With r²SCAN+D3(BJ), we obtain for La3ScO6 [Amm2] an average volume per atom of 16 A^3/atom.

Calculations on Sn2Se3Te [Pm] with optB88-vdW yield a mean density of states in a window of roughly ±0.2 eV centred on EF of 0.099 states/eV per atom.

With DFT-r2SCAN, we obtain for the nickel platinum aluminum silicide Ni2Pt2Al5Si3 [Fmm2, no. 42] a mean density of states in a window of roughly ±0.4 eV centred on EF of 0.306 states/eV per atom and an energy relative to the composition-weighted average of NiPtAl4 and NiPtSi4 in their P4/mmm forms of -96.29 meV per atom.

Calculations on the (10-10) surface plane of niobium chromium silicide NbCrSi [P-62m, no. 189] (d_slab = 5.7 Å) with DFT-PBEsol yield a WF of 4.3 eV.

With SevenNet-0 (machine-learned potential), we obtain for the point defect Ge_B in LiSrBO3 [P21/c, no. 14] (1-in-4 replacement) a substitutional energy of 4.2 eV.

Calculations on an atomically thin sheet of Po2Bi2S [R-3m, no. 166] (N = 2 layers) with HSE06+D3 yield an ionization potential (IP) of 5.1 eV.

Calculations on the (100) surface plane of potassium indium bromide K3InBr4 [I4/mmm, no. 139] (d_slab = 16.3 Å) with HSE03 (remark: doubtful: it includes the strain energy of another functional's geometry) yield a surface energy σ of 0.1 J/m2.

Calculations on Sn substituting for Mn (5-fold site) in Mn4N3 [I4/mmm] (1 in 20) with DFT-r2SCAN yield a mean density of states in a window of roughly ±0.4 eV centred on EF of 0.362 states/eV per atom, a near-EF spin polarization of 37.99 %, a net magnetic moment of the simulation cell (spin only) of 0.445 Bohr magnetons and a largest local magnetic moment (spin contribution) of 3.663 Bohr magnetons.

With DFT-PBEsol, we obtain for the (010) surface plane of lanthanum cobalt platinum oxide La2CoPtO6 [P21/c, no. 14] (d_slab = 5.8 Å) a largest local magnetic moment (spin contribution) of 1.823 Bohr magnetons.

Calculations on ScTa3Nb5 [Imm2] with PET-OMAD-S (machine-learned potential) yield an isotropic shear modulus μ (Hill approximation) of 17.72 GPa, a Hill Young's modulus EH of 50.87 GPa, a highest phonon frequency at q = 0 for the cell used in the calculation of 205.5 cm⁻¹, an energy relative to the composition-weighted average of ScNb8 and ScTa8 in their I4/mmm forms of 2.455 meV per atom, a Poisson's ratio from the Hill-averaged bulk and shear moduli of 0.435 and an isotropic aggregate VP of 3.788 km s⁻¹.

With DFT-r2SCAN, we obtain for the point defect Fe_Co in Co2Pt7 intermetallic [Fmmm, no. 69] (1-in-6 replacement) a mean density of states in a window of roughly ±0.4 eV centred on EF of 0.735 states/eV per atom, a near-EF spin polarization of -19.37 %, a net magnetic moment of the simulation cell (spin only) of 20.3 Bohr magnetons and a largest local magnetic moment (spin contribution) of 3.518 Bohr magnetons.

With DFT-HSE06, we obtain for the point defect La_Al^{0} (site 1 of 4) in SrLa3Al8 intermetallic [Cm, no. 8] (36 atoms per supercell, pure elements as reference) (remark: doubtful: it includes the strain energy of another functional's geometry) a defect formation energy of 1.8 eV.